Simulation summary

formula, case, functional, remark, quadrupole coupling constant C_Q of ¹¹⁵In [MHz]
amorphous phase of In-Ga-Zn-O with 1:2:1 cation stoichiometry, "In atom (bonded to 6 O; 3.46 Å from the defect) at interstitial H (charge -1; as a hydroxyl; nearest metals Zn at 2.5 Å, Zn at 2.5 Å, Zn at 2.5 Å, Ga at 3.2 Å and Ga at 3.2 Å)", HSE06 on r2SCAN geometries, "such values missed their lab check, which had only other elements; a learned potential made the glass; metals trap two of the electrons, and in HSE06 such forms are almost never as stable as charge +1; includes a lasting rearrangement of the glass", -199
amorphous phase of In-Ga-Zn-O with 2:2:1 cation stoichiometry, "In atom (bonded to 5 O at 2.11 to 2.18 Å), defect-free, quenched sample 8", LAK on r2SCAN geometries, "such values missed their lab check, which had only other elements; a learned potential made the glass", -106